DFT results

r2SCAN+rVV10 run on Ge(111), with one H on each top Ge atom, etch step (*Ge)3GeH + HF(g) + H2O(g) → (*Ge)3GeF + H2(g) + H2O(g) (HF replacing H, with H2O as the proton's relay), 1.25 nm² cell finished: Ge-F distance at the transition state (a bond that the reaction forms) = 2.04 Å, O-H distance at the transition state (a bond that the reaction forms) = 1.03 Å, H-H distance at the transition state (a bond that the reaction forms) = 0.98 Å, F-H distance at the transition state (a bond that the reaction breaks) = 1.45 Å, O-H distance at the transition state (a bond that the reaction breaks) = 1.26 Å, Ge-H distance at the transition state (a bond that the reaction breaks) = 1.78 Å
r2SCAN+rVV10 run on Si0.5Ge0.5(100) 2×1 with a single F bonded to each dimer atom, etch step (*Si)GeF3 + HF(g) → *SiH + GeF4(g) (HF breaking the last Ge-Si back bond; once the site has reacted with 2 F2), initial bond lengths at one Ge site: Ge–F 1.70, 1.74, 1.75 Å, Ge–Si 2.38 Å, cell area 1.22 nm² (remark: one random arrangement of the alloy) finished: Ge-F distance at the transition state (a bond that the reaction forms) = 2.06 Å, Si-H distance at the transition state (a bond that the reaction forms) = 1.78 Å, F-H distance at the transition state (a bond that the reaction breaks) = 1.27 Å, Ge-Si distance at the transition state (a bond that the reaction breaks) = 2.70 Å, lower bound on the transition state's imaginary frequency = 1070 cm-1